Simulation summary

[r²SCAN+rVV10] monoclinic TiK3S3 [No. 12]: D_calc = 2.20 g/cm^3, energy relative to the most stable decomposition products = 6 meV atom⁻¹, atomization energy per atom = 3.93 eV/atom